GGA-PBEsol gives Pb3Ge2S3Se2 (space group R3m, #160) (remark: without LO-TO splitting) an ω_max(Γ) of 236 cm^-1.
r²SCAN predicts that Hf2SnSiO8 (space group C2/m, #12) (remark: without LO-TO splitting) has an ω_max(Γ) of 823 cm^-1.